Calculated properties

Formula & System & Theory & Remark & Solute contribution to the specific grain boundary resistance [fΩ m²] & Resistance–area product (RA) [fΩ m²] & Electron reflection coefficient R (mean) [%] & Area-normalised Landauer conductance, G/A [×10¹⁵ S/m²] \\
\hline
Sn substituting for Ni at the Σ3 (112)[1-10] symmetric tilt grain boundary in CsCl-type NiAl & 2.49 solute atoms per nm² & LAK + Landauer transport & the same calculation in r2SCAN missed its lab check on pure metals' clean boundaries; the solute changed the boundary's structure; may not be converged & 0.143 & 0.449 & 31.9 & 0.7117 \\
B_Si substitution at the Σ11 (113)[1-10] STGB in CaF2-type CoSi$_{2}$ & 2.13 solute atoms/nm² & LAK + Landauer transport & the same calculation in r2SCAN missed its lab check on pure metals' clean boundaries; may not be converged & -0.35 & 1.72 & 57.7 & 0.3364 \\
Ta-doped Σ3 (112)[1-10] symmetric tilt grain boundary of fcc Cu & taking the place of copper atoms, 3.19 solute atoms per square nanometre & LAK + Landauer transport & the same calculation in r2SCAN missed its lab check on pure metals' clean boundaries; may not be converged & 0.753 & 0.863 & 49.3 & 0.5713 \\
B-doped Σ7 (321)[-111] symmetric tilt grain boundary of bcc W & interstitial occupancy, solute areal density of 1.06×10¹⁴ cm⁻² & r2SCAN + Landauer transport & this method missed its lab check on pure metals' clean boundaries; may not be converged & 0 & 1.18 & 49.5 & 0.4200 \\
copper at a Σ7 (0001) twist boundary in hexagonal close-packed ruthenium & taking the place of ruthenium atoms, 2.26 solute atoms per square nanometre & LAK + Landauer transport & the same calculation in r2SCAN missed its lab check on pure metals' clean boundaries; the solute changed the boundary's structure; may not be converged & 0.047 & 0.680 & 53.5 & 0.7872 \\
H in fcc Rh (at the Σ7 (321)[-111] STGB) & interstitial occupancy, solute areal density of 1.23×10¹⁴ cm⁻² & LAK + Landauer transport & the same calculation in r2SCAN missed its lab check on pure metals' clean boundaries; may not be converged & -0.003 & 0.492 & 53.4 & 1.085 \\
copper substituted for silicon at the (110) twin boundary in MnP-structured NiSi & 1.47 solute atoms/nm² & LAK + Landauer transport & the same calculation in r2SCAN missed its lab check on pure metals' clean boundaries; may not be converged & 0.090 & 1.27 & 43.3 & 0.3399 \\
Cu solutes at the coherent Σ3 (112) twin, tilt axis [1-10], in bcc Mo & taking the place of molybdenum atoms, 1.37 solute atoms per square nanometre & LAK + Landauer transport & the same calculation in r2SCAN missed its lab check on pure metals' clean boundaries; may not be converged & 0.070 & 0.747 & 46.3 & 0.6197 \\
Cl on the Ru site at the Σ3 (111)[1-10] symmetric tilt grain boundary of CsCl-type RuAl & 1.62 solute atoms/nm² & r2SCAN + Landauer transport & this method missed its lab check on pure metals' clean boundaries; the functionals differ widely on the added resistance; may not be converged & 0.060 & 1.56 & 68.4 & 0.4389 \\
C on Si sites of the (101) twin boundary in the C54 polymorph of TiSi$_{2}$ & 2.49 solutes/nm², a < b < c setting & LAK + Landauer transport & the same calculation in r2SCAN missed its lab check on pure metals' clean boundaries; may not be converged & 0.3 & 1.27 & 45.0 & 0.3559 \\
Al at the Σ5 (001) twist grain boundary in fcc Ir & substituting for Ir, 1.35 solute atoms per nm² & PBEsol + Landauer transport & the same calculation in r2SCAN missed its lab check on pure metals' clean boundaries; may not be converged & 0.042 & 0.643 & 56.7 & 0.8831 \\
interstitial C at the (101)[010] symmetric tilt grain boundary in θ-CuAl2 & 4.34 solute atoms per nm² & LAK + Landauer transport & the same calculation in r2SCAN missed its lab check on pure metals' clean boundaries; a lower structure of the clean boundary exists & 0.473 & 1.15 & 52.4 & 0.4552 \\